When LiNiBi in F-43m is calculated with DFT-r2SCAN, the ΔHf is -0.2 eV atom⁻¹.

We ran DFT-r2SCAN on K2ThO3 in C2/c, #15 and found that its ΔHf is -2.8 eV atom⁻¹.

When Be10O7N2 in R3m is calculated with DFT-PBE, the ΔHf is -2.3 eV atom⁻¹.

We ran r2SCAN+rVV10 on Cs2LaIO6 in Fm-3m and found that its ΔHf is -1.9 eV atom⁻¹.

We ran DFT-r2SCAN on PbSnF4 in P21 and found that its ΔHf is -2.5 eV atom⁻¹.

When LiRuGe in Cmcm, #63 is calculated with DFT-r2SCAN, the ΔHf is -0.3 eV atom⁻¹.

When NaGaSn2 in C222_1, #20 is calculated with DFT-r2SCAN, the ΔHf is -0.2 eV atom⁻¹.

We ran DFT-r2SCAN on LiCeCo in Pnma and found that its ΔHf is 0.0 eV atom⁻¹.

We ran r2SCAN+rVV10 on Mg3FeO4(OH) in P-3m1 and found that its ΔHf is -2.4 eV atom⁻¹.

We ran DFT-PBE on Eu2Nb5O9 in P4/mmm, #123 and found that its ΔHf is -2.5 eV atom⁻¹.

When LiFeAlSi in F-43m, #216 is calculated with DFT-r2SCAN, the ΔHf is -0.1 eV atom⁻¹.

We ran r2SCAN+U on Cr2VWO8 in Imm2, #44 and found that its ΔHf is -2.3 eV atom⁻¹.